{"formula": "In3AlP4", "sg": "I-42m", "case": "wavelength: 470, thickness: 500, diameter: 20, bias: 1.2, gap: HSE06, bands: semilocal", "xc": "a photodiode's simulation (drift-diffusion, with HSE06's gap and AMSET on r2SCAN's bands)", "quantum efficiency η at λ = 470 nm [%]": 93}